Crystal & Space group & System & Theory & Remark & Nb–O distance to the 3 nearest O neighbors [Å] & k$_{stretch}$(Nb–O) for the 3 nearest O atoms [eV/Å²] & d(Nb–O) for the 4th nearest O atom [Å] & Nb–O stretching force constant for the 4th nearest O atom [eV/Å²] & d(Nb–O) for the 5th nearest O atom [Å] & Nb–O stretching force constant for the 5th nearest O atom [eV/Å²] \\
\hline
zinc indium gallium oxide ZnInGaO$_4$ & #160 & substitutional niobium impurity at the zinc site, ordered model, q = +3 & DFT-PBEsol & its small supercell probably lowers the symmetry & 1.87 & 20.4 & 1.89 & 17.6 & 2.32 & 0.3 \\